DFT results

DFT-HSE06 run on HfPtAu7 (space group Imm2) finished: theoretical E_gap = 0.00 eV
DFT-PBEsol run on Sc4ZrTaCo6 (space group I4/mmm) finished: speed of sound (shear waves, polycrystal) = 2.804 km/s, Debye characteristic temperature from elastic data = 380.6 K